Calculated properties

Q: What does HSE06 give for a neutral Au antisite on the Ag site (Au_Ag) (6-fold site) in Ag3AuS2 (space group C2/c, No. 15) (24-atom cell, from the pure elements) (remark: doubtful: it includes the strain energy of another functional's geometry)?
A: The defect formation energy is 0.29 eV.

Task: estimate the r2SCAN result for ordered LaSi0.125Ge0.875 (space group Cm, No. 8).
Answer: density 6.345 g/cm³, mean distance to the nearest neighbour 2.918 Å, lattice constant a 12.25 Å, lattice constant b 8.220 Å, lattice constant c 9.250 Å and β of the conventional cell 112.2 °

Q: What does r2SCAN give for La2Pd6P (space group R-3m, No. 166)?
A: The volume is 18.5 Å³ per atom.

Task: estimate the PBEsol result for Hf2V2C3 (space group C2/m, No. 12).
Answer: bulk modulus 216 GPa

Task: estimate the AM05 result for Bi substituting for Pb in PbHg3Te4 (space group P-43m) (1 in 4) (remark: doubtful: it includes the strain energy of another functional's geometry).
Answer: substitution energy 0.37 eV

Q: What does PBEsol give for the (001) surface of NbNiSi (space group Pnma) (7.0 Å film)?
A: The work function is 4.24 eV.

Task: estimate the r2SCAN+rVV10 result for a (110) slab of Hf2Au3Cu (space group P4mm, No. 99) (7.4 Å film).
Answer: surface energy 1.58 J/m²

Q: What does PBEsol give for Rh substituting for Zn in ZnTe (space group F-43m) (1 in 16)?
A: The substitution energy is 2.13 eV.

Q: What does optB88-vdW give for a neutral Sn antisite on the Ni site (Sn_Ni) in NiSn2 (space group Fm-3m, No. 225) (24-atom cell) (remark: doubtful)?
A: The density of states within about 0.4 eV of the Fermi level is 0.529 states/eV per atom.

Task: estimate the r2SCAN result for a neutral missing Ca atom (v_Ca) (next to 2 Au and 5 Ga) in Ca4AuGa3 (space group Pmm2, No. 25) (32-atom cell, from the pure elements).
Answer: defect formation energy 2.31 eV

Q: What does r2SCAN give for Y replacing Pd (Y_Pd) in delta-Pd2Al3 (1 in 18)?
A: The substitution energy is 3.72 eV.

Q: What does r2SCAN give for Mg3CdHgSeTe4 (space group P1)?
A: The energy of formation is -0.84 eV per atom.

Task: estimate the SCAN result for Sc2Zr2SeS5 (space group Pm, No. 6) (remark: doubtful: it includes the strain energy of another functional's geometry).
Answer: energy of formation -1.92 eV per atom

Task: estimate the HSE06 result for Lu substituting for Y (18-fold site) in YPd3AuB (space group P6/mmm) (1 in 6) (remark: doubtful: it includes the strain energy of another functional's geometry).
Answer: substitution energy 0.14 eV

Q: What does PBEsol give for a neutral Sn-on-Ga antisite in Fe3GaSn2 (space group P6/mmm) (36-atom cell, from the pure elements)?
A: The defect formation energy is 0.13 eV.

Task: estimate the PBEsol+DMFT result for CrNi14Cu (space group P4/mmm, No. 123).
Answer: largest lasting moment of a d shell in the paramagnet 2.608 μB and largest instantaneous moment of a d shell 3.172 μB

Task: estimate the PBEsol result for a (101) slab of MoSi2-type Ti2Pd (8.8 Å film).
Answer: work function 3.36 eV

Task: estimate the r2SCAN result for CuAg3Zn2Ge2Se8 (space group C2, No. 5).
Answer: volume 24.1 Å³ per atom

Q: What does PET-MAD-S 1.6 (machine-learned potential) give for a (101) slab of Ta2Pt (space group I4/mcm, No. 140) (12.0 Å film)?
A: The surface energy is 2.65 J/m².

Q: What does vdW-DF2 give for a (100) slab of LaRuPdSi2 (space group I-4m2, No. 119) (8.2 Å film)?
A: The calculated band gap is 0.00 eV.

Q: What does PBEsol give for a neutral Sb antisite on the Hf site (Sb_Hf) in Hf3Ti7Ga3Sb3 (space group P-62m, No. 189) (32-atom cell, from the pure elements)?
A: The defect formation energy is 2.33 eV.

Q: What does r2SCAN+rVV10 give for the (100) surface of Rb2NiBr5 (space group I4mm) (11.1 Å film) (remark: doubtful: it includes the strain energy of another functional's geometry)?
A: The surface energy is 0.20 J/m².

Q: What does HSE06 give for a (10-10) film of Sr2Cu3Al6 (about 13 Å thick (on the ordered crystal's own axes))?
A: The calculated band gap is 0.00 eV.

Q: What does rev-vdW-DF2 give for Pt2Sn2MoWS12 (space group C2, No. 5)?
A: The calculated band gap is 0.33 eV.